First-principles data

| compound | space group | functional | energy of formation [eV/atom] |
|---|---|---|---|
| SrMg3TiN4 | Cm | r²SCAN | -1.23 |